Computed values

LaNiRhGe<sub>2</sub> (P4/nmm)
functional: r2SCAN
formation enthalpy: -0.86 eV atom⁻¹

Mg<sub>15</sub>Hf (P-6m2)
functional: r2SCAN
formation enthalpy: 0.04 eV atom⁻¹